Formula, Space group, Case, Functional, Calculated E_g [eV], experimental value
PtSn₂Nb₂S₁₀, P3̄m1, -, r2SCAN+D3(BJ), 0.00, -
Pt4Co4Ga, I4/mmm, -, DFT-HSE06, 0.00, -
TiMo2TaSi4, Pmm2, -1.2% biaxial strain in the (100) plane, vdW-DF3-opt1, 0.00, -
InGaAl₂Sb₄, P222, -, OFR2, 0.00, -
Ba₄PBiO, I4mm, -, PBEsol+D3(BJ), 0.78, -
Au₅Zn₃, P4/mmm, +1% biaxial strain parallel to (001), DFT-PBEsol, 0.00, -
rammelsbergite (nickel diarsenide), -, +2.25% biaxial strain parallel to (001), DFT-PBEsol, 0.00, "unstrained NiAs2 (β, rammelsbergite, marcasite type, Pnnm): band gap 0.05 eV (ceramic, thermal gap, approximate, from data at 400-500 K, resistivity vs temperature)"
In₃B₂P₅, P4/mmm, -, WC+SOC, 0.00, -